Relaxed structures from a DFT study of these cases:
- AlCl3 adsorbed on a full inhibitor layer of aniline (bound by aniline → C6H6N* + ½ H2; 2.7 per nm²) on bare W(110)
- the reaction AlCl3 → AlCl2* + Cl* at a full inhibitor layer of aniline (bound by aniline → C6H6N* + ½ H2; 2.7 per nm²) on bare W(110)
- the reaction [C6H6N]* + AlCl3 → Cl* + [C6H6N]AlCl2* at a full inhibitor layer of aniline (bound by aniline → C6H6N* + ½ H2; 2.7 per nm²) on bare W(110)
- AlCl3 adsorbed on a full inhibitor layer of aniline (bound by aniline → C6H6N* + ½ H2; 2.7 per nm²), less one molecule per cell, on bare W(110)
- the reaction AlCl3 → AlCl2* + Cl* at a full inhibitor layer of aniline (bound by aniline → C6H6N* + ½ H2; 2.7 per nm²), less one molecule per cell, on bare W(110)

They can include metastable forms and reference structures, such as a clean host or a free molecule. Learned potentials proposed many of the starting structures, and made any amorphous part.

A slab (AlC18Cl3H18N3W84), relaxed in r2SCAN+rVV10 with the first 42 atoms held:
127
Lattice="12.9382 0 0 -5.9863 11.47 0 0 0 22.5" pbc="T T F"
W 3.862 0.273 6
W 11.586 0.819 6
W 6.373 1.365 6
W 1.159 1.912 6
W 8.883 2.458 6
W 3.669 3.004 6
W -1.545 3.55 6
W 6.179 4.096 6
W 0.965 4.643 6
W 8.69 5.189 6
W 3.476 5.735 6
W -1.738 6.281 6
W 5.986 6.827 6
W 0.772 7.374 6
W 8.497 7.92 6
W 3.283 8.466 6
W -1.931 9.012 6
W 5.793 9.558 6
W 0.579 10.104 6
W -4.635 10.651 6
W 3.09 11.197 6
W 0 0 8.235
W 7.724 0.546 8.235
W 2.51 1.092 8.235
W 10.235 1.639 8.235
W 5.021 2.185 8.235
W -0.193 2.731 8.235
W 7.531 3.277 8.235
W 2.317 3.823 8.235
W 10.042 4.37 8.235
W 4.828 4.916 8.235
W -0.386 5.462 8.235
W 7.338 6.008 8.235
W 2.124 6.554 8.235
W -3.09 7.101 8.235
W 4.635 7.647 8.235
W -0.579 8.193 8.235
W 7.145 8.739 8.235
W 1.931 9.285 8.235
W -3.283 9.832 8.235
W 4.441 10.378 8.235
W -0.772 10.924 8.235
W 3.873 0.275 10.438
W 0.754 7.399 10.439
W 3.284 8.445 10.447
W 0.588 10.104 10.434
W 3.113 11.167 10.423
W 11.591 0.84 10.46
W 6.359 1.361 10.466
W 1.149 1.922 10.527
W 8.887 2.465 10.483
W 3.646 3.008 10.479
W -1.551 3.561 10.456
W 6.207 4.08 10.468
W 0.981 4.639 10.473
W 8.699 5.186 10.486
W 3.461 5.743 10.482
W -1.761 6.288 10.468
W 5.997 6.817 10.466
W 8.485 7.915 10.489
W -1.928 9.024 10.479
W 5.805 9.55 10.514
W -4.63 10.658 10.499
W 7.848 0.518 12.601
W 10.27 1.669 12.579
W 4.847 4.858 12.634
W -0.433 5.532 12.568
W -0.59 8.232 12.641
W -3.285 9.848 12.614
W 4.407 10.399 12.588
W 2.632 1.075 12.706
W 5.025 2.153 12.653
W -0.174 2.772 12.695
W 7.507 3.262 12.698
W 10.023 4.346 12.721
W 7.32 5.997 12.7
W 2.047 6.555 12.671
W -3.122 7.151 12.688
W 4.625 7.617 12.718
W 7.085 8.742 12.694
W 1.936 9.245 12.664
W -0.688 10.925 12.704
W 12.795 0.019 12.822
W 2.274 3.901 12.848
N 6.265 2.115 14.365
N 2.633 5.565 14.42
N 1.019 3.104 14.457
C 6.602 0.714 14.553
C 4.01 5.968 14.594
C -5.098 10.368 14.61
C -3.745 11.029 14.581
C 1.022 1.703 14.685
C 0.067 9.775 14.745
C 2.443 10.512 14.716
C 8.017 0.446 14.768
C 2.295 1.017 14.823
C 4.941 4.875 14.814
C 1.496 9.435 14.848
C -0.396 11.16 14.845
C 6.358 5.205 14.864
Al -1.592 5.704 14.89
C 6.808 6.554 14.913
C 4.397 7.335 14.894
C 5.812 7.631 14.852
C -0.223 1.06 15.002
H 7.876 9.333 14.963
H 3.462 10.319 15.071
H -2.965 10.471 15.107
C 6.676 11.119 15.059
H 6.069 2.615 15.232
H 0.65 3.673 15.22
H -0.605 9.032 15.18
H 8.614 1.167 15.317
H 11.875 1.665 15.329
H 4.562 4.008 15.346
H 7.038 4.465 15.276
H 2.061 5.563 15.266
H 6.084 8.556 15.346
Cl 9.816 4.042 15.358
H 7.734 6.747 15.44
Cl -2.865 7.497 15.367
H 3.707 8 15.397
H 3.006 1.426 15.535
H 1.751 8.569 15.45
H 5.836 10.615 15.518
H -1.25 11.412 15.464
Cl -0.217 5.53 16.581

A slab (AlC18Cl3H18N3W84), relaxed in r2SCAN+rVV10 with the first 42 atoms held:
127
Lattice="12.9382 0 0 -5.9863 11.47 0 0 0 22.5" pbc="T T F"
W 3.862 0.273 6
W 11.586 0.819 6
W 6.373 1.365 6
W 1.159 1.912 6
W 8.883 2.458 6
W 3.669 3.004 6
W -1.545 3.55 6
W 6.179 4.096 6
W 0.965 4.643 6
W 8.69 5.189 6
W 3.476 5.735 6
W -1.738 6.281 6
W 5.986 6.827 6
W 0.772 7.374 6
W 8.497 7.92 6
W 3.283 8.466 6
W -1.931 9.012 6
W 5.793 9.558 6
W 0.579 10.104 6
W -4.635 10.651 6
W 3.09 11.197 6
W 0 0 8.235
W 7.724 0.546 8.235
W 2.51 1.092 8.235
W 10.235 1.639 8.235
W 5.021 2.185 8.235
W -0.193 2.731 8.235
W 7.531 3.277 8.235
W 2.317 3.823 8.235
W 10.042 4.37 8.235
W 4.828 4.916 8.235
W -0.386 5.462 8.235
W 7.338 6.008 8.235
W 2.124 6.554 8.235
W -3.09 7.101 8.235
W 4.635 7.647 8.235
W -0.579 8.193 8.235
W 7.145 8.739 8.235
W 1.931 9.285 8.235
W -3.283 9.832 8.235
W 4.441 10.378 8.235
W -0.772 10.924 8.235
W 3.874 0.278 10.436
W 11.588 0.829 10.447
W 0.752 7.396 10.44
W 3.285 8.443 10.445
W 0.589 10.106 10.427
W 3.114 11.162 10.421
W 6.362 1.363 10.466
W 1.153 1.923 10.529
W 8.891 2.468 10.488
W 3.647 3.013 10.483
W -1.549 3.565 10.461
W 6.212 4.081 10.478
W 0.966 4.649 10.5
W 8.688 5.187 10.511
W 3.461 5.74 10.483
W -1.754 6.291 10.473
W 5.993 6.804 10.472
W 8.481 7.912 10.487
W -1.926 9.03 10.465
W 5.804 9.541 10.51
W -4.628 10.659 10.491
W 7.844 0.519 12.591
W 10.267 1.66 12.597
W -0.179 2.724 12.643
W 4.841 4.838 12.649
W -0.435 5.568 12.61
W -3.11 7.206 12.65
W -0.597 8.247 12.616
W -3.296 9.865 12.614
W 4.407 10.395 12.581
W 2.642 1.071 12.709
W 5.043 2.139 12.658
W 10.061 4.31 12.701
W 2.053 6.561 12.657
W 4.631 7.593 12.736
W 7.075 8.755 12.664
W 1.939 9.236 12.67
W -0.686 10.922 12.697
W 12.806 0.016 12.814
W 7.549 3.239 12.754
W 7.331 5.992 12.788
W 2.26 3.907 12.862
N 6.249 2.08 14.386
N 1.009 3.076 14.421
N 2.539 5.638 14.445
C 6.6 0.683 14.554
C 1.024 1.676 14.649
C 3.933 5.982 14.59
C -5.071 10.356 14.608
C -3.721 11.023 14.591
C 0.107 9.735 14.719
C 2.471 10.513 14.702
C 8.021 0.44 14.757
C 2.306 1.013 14.824
C 4.76 4.812 14.806
Cl -1.44 4.861 14.829
C 6.187 5.028 14.778
C 5.876 7.51 14.798
C 1.54 9.425 14.848
C -0.383 11.114 14.836
Al 9.008 5.608 14.867
C 4.43 7.319 14.892
C -0.218 1.03 14.991
C 6.79 6.345 14.978
H 7.91 9.319 14.951
H -0.557 8.968 15.131
H 3.494 10.337 15.052
H -2.95 10.474 15.136
C 6.698 11.092 15.058
H 0.571 3.619 15.163
H 6.771 4.231 15.223
H 8.603 1.177 15.303
H 11.881 1.634 15.319
H 6.027 2.55 15.264
H 1.992 5.651 15.302
Cl -3.019 7.617 15.334
H 6.213 8.413 15.297
H 4.337 3.99 15.375
H 3.818 8.031 15.433
H 1.816 8.562 15.442
H 5.859 10.575 15.506
H -1.237 11.345 15.464
H 2.993 1.429 15.556
H 7.332 6.435 15.931
Cl 8.847 4.538 16.742

A slab (C18H18N3W84), relaxed in r2SCAN+rVV10 with the first 42 atoms held:
123
Lattice="12.9382 0 0 -5.9863 11.47 0 0 0 22.5" pbc="T T F"
W 3.862 0.273 6
W 11.586 0.819 6
W 6.373 1.365 6
W 1.159 1.912 6
W 8.883 2.458 6
W 3.669 3.004 6
W -1.545 3.55 6
W 6.179 4.096 6
W 0.965 4.643 6
W 8.69 5.189 6
W 3.476 5.735 6
W -1.738 6.281 6
W 5.986 6.827 6
W 0.772 7.374 6
W 8.497 7.92 6
W 3.283 8.466 6
W -1.931 9.012 6
W 5.793 9.558 6
W 0.579 10.104 6
W -4.635 10.651 6
W 3.09 11.197 6
W 0 0 8.235
W 7.724 0.546 8.235
W 2.51 1.092 8.235
W 10.235 1.639 8.235
W 5.021 2.185 8.235
W -0.193 2.731 8.235
W 7.531 3.277 8.235
W 2.317 3.823 8.235
W 10.042 4.37 8.235
W 4.828 4.916 8.235
W -0.386 5.462 8.235
W 7.338 6.008 8.235
W 2.124 6.554 8.235
W -3.09 7.101 8.235
W 4.635 7.647 8.235
W -0.579 8.193 8.235
W 7.145 8.739 8.235
W 1.931 9.285 8.235
W -3.283 9.832 8.235
W 4.441 10.378 8.235
W -0.772 10.924 8.235
W 3.871 0.277 10.444
W 0.756 7.402 10.443
W 0.59 10.103 10.433
W 3.116 11.165 10.421
W 11.59 0.839 10.464
W 6.355 1.363 10.464
W 1.151 1.922 10.531
W 8.883 2.453 10.478
W 3.639 3.013 10.483
W -1.555 3.557 10.451
W 6.205 4.081 10.473
W 0.963 4.647 10.497
W 8.69 5.174 10.464
W 3.462 5.743 10.489
W -1.747 6.295 10.465
W 6 6.814 10.469
W 8.493 7.916 10.484
W 3.289 8.445 10.451
W -1.924 9.032 10.48
W 5.809 9.551 10.516
W -4.629 10.662 10.502
W 7.849 0.521 12.591
W 10.254 1.694 12.603
W 10.016 4.364 12.612
W 4.854 4.859 12.637
W -0.442 5.529 12.576
W -3.091 7.13 12.621
W -3.278 9.822 12.635
W 4.413 10.411 12.582
W 2.635 1.065 12.708
W 5.033 2.155 12.656
W -0.195 2.792 12.699
W 7.523 3.263 12.72
W 7.367 5.996 12.719
W 2.054 6.558 12.669
W 4.635 7.614 12.723
W -0.618 8.235 12.654
W 7.103 8.734 12.699
W 1.931 9.237 12.672
W -0.683 10.93 12.704
W 12.8 0.026 12.827
W 2.276 3.912 12.867
N 6.276 2.117 14.372
N 2.667 5.568 14.43
N 1.008 3.104 14.464
C 6.617 0.715 14.552
C 4.048 5.973 14.591
C -5.083 10.367 14.614
C -3.731 11.031 14.591
C 1.019 1.698 14.682
C 0.099 9.768 14.721
C 2.47 10.518 14.692
C 8.035 0.451 14.755
C 2.301 1.023 14.824
C 4.981 4.885 14.825
C 5.844 7.648 14.843
C 1.529 9.436 14.845
C -0.378 11.153 14.838
C 6.398 5.218 14.876
C 6.846 6.573 14.918
C 4.426 7.346 14.889
C -0.216 1.047 15.019
H 7.895 9.331 14.962
H 3.494 10.334 15.039
H -0.577 9.007 15.129
H -2.952 10.483 15.128
C 6.688 11.11 15.071
H 6.053 2.605 15.24
H 0.615 3.651 15.226
H 8.636 1.176 15.296
H 11.873 1.647 15.331
H 7.074 4.476 15.29
H 2.13 5.555 15.296
H 6.107 8.573 15.341
H 4.605 4.019 15.361
H 7.769 6.779 15.447
H 3.74 8.005 15.406
H 3.003 1.433 15.545
H 1.792 8.582 15.46
H 5.847 10.602 15.521
H -1.225 11.395 15.472

A slab (AlC18Cl3H18N3W84), relaxed in r2SCAN+rVV10 with the first 42 atoms held:
127
Lattice="12.9382 0 0 -5.9863 11.47 0 0 0 22.5" pbc="T T F"
W 3.862 0.273 6
W 11.586 0.819 6
W 6.373 1.365 6
W 1.159 1.912 6
W 8.883 2.458 6
W 3.669 3.004 6
W -1.545 3.55 6
W 6.179 4.096 6
W 0.965 4.643 6
W 8.69 5.189 6
W 3.476 5.735 6
W -1.738 6.281 6
W 5.986 6.827 6
W 0.772 7.374 6
W 8.497 7.92 6
W 3.283 8.466 6
W -1.931 9.012 6
W 5.793 9.558 6
W 0.579 10.104 6
W -4.635 10.651 6
W 3.09 11.197 6
W 0 0 8.235
W 7.724 0.546 8.235
W 2.51 1.092 8.235
W 10.235 1.639 8.235
W 5.021 2.185 8.235
W -0.193 2.731 8.235
W 7.531 3.277 8.235
W 2.317 3.823 8.235
W 10.042 4.37 8.235
W 4.828 4.916 8.235
W -0.386 5.462 8.235
W 7.338 6.008 8.235
W 2.124 6.554 8.235
W -3.09 7.101 8.235
W 4.635 7.647 8.235
W -0.579 8.193 8.235
W 7.145 8.739 8.235
W 1.931 9.285 8.235
W -3.283 9.832 8.235
W 4.441 10.378 8.235
W -0.772 10.924 8.235
W 3.874 0.274 10.44
W 0.755 7.398 10.434
W 3.286 8.444 10.444
W 0.588 10.101 10.434
W 3.119 11.176 10.43
W 11.59 0.835 10.454
W 6.366 1.367 10.479
W 1.152 1.918 10.523
W 8.882 2.457 10.503
W 3.65 3.008 10.477
W -1.557 3.554 10.458
W 6.199 4.079 10.461
W 0.982 4.634 10.464
W 8.689 5.175 10.489
W 3.462 5.742 10.486
W -1.759 6.298 10.452
W 5.997 6.813 10.471
W 8.486 7.914 10.487
W -1.929 9.027 10.479
W 5.806 9.55 10.516
W -4.629 10.655 10.496
W 7.833 0.47 12.635
W 10.245 1.675 12.625
W 4.859 4.849 12.635
W -0.425 5.531 12.561
W -0.594 8.219 12.65
W 1.937 9.235 12.644
W -3.298 9.847 12.609
W 4.401 10.412 12.591
W 2.624 1.073 12.702
W 5.031 2.15 12.66
W -0.162 2.768 12.67
W 10.079 4.434 12.672
W 7.327 6.005 12.708
W 2.062 6.549 12.663
W -3.139 7.14 12.686
W 4.624 7.617 12.719
W 7.08 8.747 12.698
W -0.699 10.914 12.704
W 12.79 0.019 12.811
W 7.533 3.223 12.778
W 2.285 3.898 12.845
N 6.202 2.068 14.395
N 1.01 3.116 14.443
N 2.643 5.549 14.412
C 6.512 0.656 14.559
C 4.016 5.96 14.591
C -5.122 10.381 14.6
C -3.767 11.038 14.575
C 1.012 1.715 14.668
Cl 9.404 3.171 14.673
C -0.053 9.727 14.729
C 7.919 0.358 14.792
C 2.282 1.024 14.819
C 4.95 4.871 14.815
Al -1.497 5.996 14.784
C 1.372 9.359 14.837
C 2.329 10.424 14.753
C -0.493 11.119 14.848
C 6.365 5.211 14.862
C 6.801 6.571 14.909
C 4.384 7.33 14.895
C 5.794 7.639 14.861
C -0.236 1.075 14.986
H 7.85 9.345 14.952
C 6.655 11.136 15.05
H 3.336 10.222 15.125
H -2.995 10.471 15.103
H 0.591 3.678 15.186
H -0.744 9.004 15.163
H 11.864 1.681 15.311
H 6.028 2.564 15.269
H 7.035 4.482 15.305
H 2.078 5.528 15.261
H 8.504 1.046 15.385
H 4.574 4.011 15.36
H 7.716 6.775 15.449
Cl -2.939 7.569 15.446
H 3.682 7.987 15.393
H 1.61 8.477 15.423
H 6.06 8.563 15.362
H -1.359 11.383 15.444
H 2.986 1.429 15.54
H 5.807 10.639 15.502
Cl -0.769 5.174 16.659
